Simulation summary

We ran r²SCAN+D3(BJ) on tetragonal Hf3RuCd2 [P4/mmm] and found that its average volume per atom is 19.3 Å³ per atom.